First-principles data

| formula | symmetry | functional | calculated least direct gap [eV] | calculated band gap with spin-orbit coupling [eV] |
|---|---|---|---|---|
| Ba4AsTe2Br | I4/mmm | hybrid DFT (HSE06) | 1.40 | 1.28 |